Computed values

When L12 Fe3Ni (Pm-3m) is calculated with EAM (force field) (remark: doubtful: the cell and its end members may not have kept one structure), the mixing energy relative to Ni and Fe in the Fm-3m structure is -3.229 meV per atom.